Calculated properties

Q: What does DFT (PBEsol) give for N at the Σ5 (210)[001] symmetric tilt grain boundary of Rh (fcc) (1.24 solute atoms per nm²) (remark: the same calculation in r2SCAN missed its lab check)?
A: The segregation energy from its most stable site in bulk Rh (negative if bound) (most stable site) is -1.23 eV.